Computed values

thermal ALD of TaN on N-terminated ε-TaN(10-11) from Ta(N(CH3)2)5, then H2, then NH3, doses: 10 Pa for 2 s then 100 Pa for 10 s then 100 Pa for 10 s, with 5 s purges / a mean-field microkinetic model on r2SCAN+rVV10//rev-vdW-DF2 (worse than guessing on published processes) (remark: this model missed its lab check; the model lacks some of a nitride's states, so a lack of growth may be false; the model has no sink for the precursor's carbon, so any that stays limits growth; no growth of TaN; that may be false, as this functional puts deposition too far uphill) / net N growth per cycle at 100 °C: 0.033 atoms/nm² / net Ta growth per cycle at 100 °C: 0.00 atoms/nm² / net N growth per cycle at 200 °C: 0.00 atoms/nm² / net Ta growth per cycle at 200 °C: 0.00 atoms/nm² / net N growth per cycle at 300 °C: 0.094 atoms/nm² / net Ta growth per cycle at 300 °C: 0.056 atoms/nm²